First-principles data

| compound | space group | method | remark | ΔHf [eV/atom] |
|---|---|---|---|---|
| BaSrAsSbO6 | Cm | r2SCAN | - | -2.12 |
| NiPdIn4 | P4/mmm | r²SCAN+rVV10 | - | -0.33 |
| AuGeAs | P3m1 | WC | - | 0.11 |
| Zn3S2Se | Imm2 | PET-MAD-S 1.6 (machine-learned potential) | - | -0.97 |
| ScAgAl | P-6m2 | r2SCAN | - | -0.40 |
| Pt8Cu | I4/mmm | PET-OMat-S (machine-learned potential) | - | -0.05 |
| InAlS2 | Cc | LDA | doubtful: it includes the strain energy of another functional's geometry | -0.99 |
| In3AlP2Sb2 | Pmm2 | HSE06 | doubtful: it includes the strain energy of another functional's geometry | -0.28 |